DFT results

* trigonal Sc<sub>3</sub>N<sub>2</sub> (space group No. 164), under biaxial strain of +1.5% in the (0001) plane: PBEsol volume per atom 14 Å³/atom